When In substituting for Si (site 2 of 4) in HfTi4Mo3Si8 (Pmm2) (1 in 16) is calculated with MS1 (remark: doubtful: it includes the strain energy of another functional's geometry), the substitution energy E_sub is 1.0 eV.
When calcium zirconium oxide (CaZrO3) (No. 63) is calculated with r2SCAN+D3(BJ), the ΔH_f is -3.6 eV/atom. Experiment gives CaZrO3 (perovskite, Pnma) a formation enthalpy of -1766.9 kJ/mol (298.15 K).
When YRuIrSi2 (I-4m2) is calculated with DFT (r2SCAN), the ΔH_f is -1.1 eV/atom.
We ran DFT (r2SCAN) on Na substituting for Pt in PtCu3 (Pm-3m) (12.5% Na) and found that its density of states within about 0.4 eV of the Fermi energy is 0.360 states/eV per atom.
When MgLaNi2Si2 (magnesium lanthanum nickel silicide) (No. 164) is calculated with MS-B86bl (remark: doubtful: it includes the strain energy of another functional's geometry), the ΔH_f is -0.6 eV/atom.
We ran HISS on the (100) face of Na5GaGe2 (sodium gallium germanide) (No. 11) (11.1 Å thick film) and found that its computed energy band gap is 0.2 eV.
We ran DFT-PBEsol on the (110) Pb2CdSSe2 surface (No. 107) (11.9 Å thick film) and found that its surface energy is 0.2 J/m2.
When Co substituting for Ni (site 1 of 2) in BaNi4O8 (R-3m) (25% Co) is calculated with DFT-PBEsol, the lattice constant a is 5.620 Å, the unit-cell parameter c is 18.42 Å, the average of the 6 shortest interatomic distances from the doping site is 1.871 Å and the volume change per atom is -2.045 %.
We ran DFT (r2SCAN) on the (11-20) face of NiCuF6 (nickel copper fluoride) (No. 148) (7.3 Å thick film) (remark: doubtful) and found that its E_vac − E_VBM is 9.1 eV.
We ran Stillinger-Weber (force field) on Zn3HgS2Se2 (C2) and found that its G_VRH is 30.72 GPa, its Hill-averaged Young's modulus is 81.31 GPa, its highest Γ-point phonon frequency of the simulation cell is 438.6 1/cm, its enthalpy of mixing ΔH_mix from the I-42d end members Hg2SSe and Zn2SSe is 9.817 meV per atom, its Poisson's ratio (Voigt–Reuss–Hill average) is 0.324 and its polycrystalline longitudinal elastic wave velocity v_l is 4.558 km/s.
When a 2D sheet of MnTe2S6 (No. 12) (2L) is calculated with HSEsol, the E_vac − E_CBM is 5.7 eV.
When neutral interstitial arsenic in arsenic (As) (No. 164) (supercell size: 36 atoms) is calculated with rVV10, the density of states within about 0.4 eV of the Fermi energy is 0.166 states/eV per atom.